DFT results

Within DFT (PBE), TiCoNi2Al2 in Amm2 is found to have an electronic density of states near the Fermi level (within about 0.4 eV) of 0.672 states/eV per atom.
The (11-20) surface of Nb2CSb MAX phase in P63/mmc (6.6 Å film) was studied in DFT (PBEsol), where its work function equals 4.07 eV.
Within DFT (PBEsol), Ta substituting for Hf in HfZr in P-6m2 (1 in 18) is found to have an electronic density of states near the Fermi level (within about 0.4 eV) of 1.014 states/eV per atom.
Within HSE06@PBE, a (11-20)-oriented surface of yttrium monoaluminate in R-3c, rhombohedral (10.6 Å slab) is found to have an ionization energy of 7.74 eV.
Nb substituting for Ti (11-fold site) in HfTi3O8 in Cm (11.1% Nb) was studied in DFT (PBEsol), where its a-axis lattice constant equals 12.41 Å, its lattice parameter b equals 3.827 Å, its lattice constant c equals 6.668 Å, its mean separation between the doped site and its nearest neighbour (NN) equals 1.806 Å and its ΔV_atom/V_atom equals 1.235 %.
Within r²SCANh, wurtzite GaAs in P63mc is found to have a calculated maximum gap around the Fermi energy of 1.583 eV and a calculated energy of the lowest unoccupied state relative to the highest occupied state of 1.583 eV. When GaAs (phase not stated) is measured, the band gap is 1.42 eV (298 K, direct, intrinsic).
A (010)-oriented surface of ordered Sn0.5Ge0.5O2 in P2_1/c, monoclinic (9.4 Å slab) was studied in rigid-ion Morse (force field), where its surface energy per unit area equals 2.08 J/m2.
Within HSE06 hybrid DFT, platinum on the silver site (Pt_Ag) in disilver oxide in P4_2/nnm, tetragonal (doped at 1 in 16, biaxially strained by -0.8% in the (001) plane) is found to have a calculated energy of the lowest unoccupied state relative to the highest occupied state of 0.000 eV and a highest spin magnetic moment among all atomic sites of 0.502 Bohr magnetons.
Within rVV10, a 2D sheet of SnCuO2 in P4mm, tetragonal (number of layers: 2) is found to have an average nearest-neighbor distance of 2.039 Å, a thickness d from the bottommost to the topmost atom of 6.017 Å and an avg. interlayer spacing of 4.441 Å.
Within r2SCAN meta-GGA, In2Al2Se3S3 in C2, monoclinic (remark: doubtful: it includes the strain energy of another functional's geometry) is found to have an excess enthalpy over a mechanical mixture of R32 InAlS3 and R32 InAlSe3 of 8.216 meV/atom.
Ruthenium on the tantalum site (Ru_Ta) in ferroelectric lithium metatantalate in R3c, rhombohedral (1/8 substitution) was studied in DFT (PBE), where its net spin magnetization integrated over the cell equals 3 Bohr magnetons and its highest spin magnetic moment among all atomic sites equals 1.404 Bohr magnetons.
Within DFT (PBE), the (100) surface of KMnP in P4/nmm (5.7 Å film) (remark: not the ground state) is found to have a net magnetic moment μ of 0.85 Bohr magnetons per atom.